First-principles data

## a-HfO2 slab with 6.7 surface OH per nm², inhibitor layer of (3-aminopropyl)triethoxysilane (bound by APTES + H* → SiC7H18NO2* + C2H6O), A = 1.19 nm², θ = 0.8 molecules nm⁻²
r²SCAN+rVV10 results
remark: one patch of a glass that a learned potential made
mean d(N-Hf) of the bonds to the surface: 2.43 angstrom
mean d(Si-O) of the bonds to the surface: 1.63 angstrom
mean qB of the largest adsorbed fragment of each molecule: 0.88 e
supercell dipole moment change from the uninhibited surface, positive when the positive end points to the vacuum: 0.32 e Å